Simulation summary

[r²SCAN+rVV10] VAgK2S4 (space group Fddd): E_form = -1.11 eV/atom
[r²SCAN+rVV10] ReO2N (space group Cmcm): total magnetic moment per atom = 0.00 Bohr magnetons per atom